At the HSE06 level, YSc2InN4 (space group P4mm) ((001) biaxial strain, ε = +1.5%) shows a calculated energy band gap of 1.47 eV.
At the LDA level, CdSnSeO6 (space group P312) shows a calculated energy band gap of 0.84 eV.
At the PBEsol level, anticotunnite magnesium germanide shows a calculated energy band gap of 0.00 eV. In the lab, Mg2Ge (cubic, Fm-3m) shows a band gap of 0.55 eV.
According to HSE06, Mn4HgSTe4 (space group R3m) (keeping the Mg4HgSTe4 lattice) has a calculated energy band gap of 0.91 eV.
According to r²SCAN, Ta2Nb2AsBi3 (space group Pmm2) has a calculated energy band gap of 0.00 eV.
According to HSE06, AlB2N3 (space group Cm) (pressure: 4 GPa) has a calculated energy band gap of 3.98 eV.
According to B3LYP, Ag2ZnSiSTe3 (space group Cm) has a calculated energy band gap of 1.08 eV.
At the r2SCAN0 level, Rb2Li2ThO4 (space group C2/m) shows a calculated energy band gap of 5.27 eV.
According to TPSSh, SnSi2 (space group C2/m) has a calculated energy band gap of 0.76 eV.
According to LDA, Co2In2Ge (space group P-3m1) has a calculated energy band gap of 0.00 eV.
According to HISS, Ba2ZnTe2F2 (space group P-4m2) (+2.25% shear, axes [001] and [100]) has a calculated energy band gap of 2.70 eV.
At the rev-vdW-DF2 level, CsKCd2P2 (space group C2/m) shows a calculated energy band gap of 0.21 eV.